## Pt2Ge3Si in Aem2
PET-OMat-S (machine-learned potential) results
energy of formation: -0.29 eV per atom

## MgZrNi2Sb2 in R3m
WC results
remark: doubtful: it includes the strain energy of another functional's geometry
energy of formation: -0.65 eV per atom